DFT results

Crystal, System, Method, Remark, "Log10 of the equilibrium fractional coverage by the intact molecule, ignoring reactions (250 °C)"
"SiOCH model surface of methylated a-SiO2 (2.8 Si-CH3/nm², 1.4 OH/nm²)", "RuO4 adsorbed on a full inhibitor layer of bis(dimethylamino)dimethylsilane (bound by SiMe2(NMe2)2 + H* → SiC4H12N* + C2H7N; 0.7 per nm²), 1.45 nm² surface unit cell, gas-phase pressure of 10 Pa", transition-state theory on rev-vdW-DF2//r2SCAN+rVV10, not checked against measurements; one patch of a glass that a learned potential made; the slab may have a lower form; with estimated vibrations, -8.3
bare W(110), "(cyclopentadienyl)tris(dimethylamido)hafnium adsorbed on a full inhibitor layer of acetic acid (bound by AcOH → C2H3O2* + ½ H2; 7.4 per nm²), 1.48 nm² cell, gas at 10 Pa", transition-state theory on rev-vdW-DF2//r2SCAN+rVV10, not checked against measurements; with estimated vibrations, -11.2
a-Si3N4 slab terminated by NH2 (4.3 nm⁻²) and NH (4.3 nm⁻²), "tetrakis(ethylmethylamido)hafnium adsorbed on a full inhibitor layer of acetic acid (bound by AcOH + NH2* → C2H3O2* + NH3; 4.3 per nm²), less one molecule per cell,, 1.16 nm² surface unit cell, gas-phase pressure of 10 Pa", transition-state theory on ωB97M-V//r2SCAN+rVV10, not checked against measurements; crowded by its periodic images; one patch of a glass that a learned potential made; the slab has a lower form; with estimated vibrations, -5.9
clean Ru(0001) surface, "TiCl4 adsorbed on a full inhibitor layer of butanethiol (bound by BuSH → C4H9S* + ½ H2; 5.7 per nm²), less one molecule per cell,, 1.57 nm² surface unit cell, gas-phase pressure of 10 Pa", transition-state theory on optB88-vdW//r2SCAN+rVV10, "not checked against measurements; each molecule is taken to wait as the bound ion; it binds more strongly between the inhibitors; the adsorbed precursor is ionized, so this holds only at about one per cell; with estimated vibrations", -2.8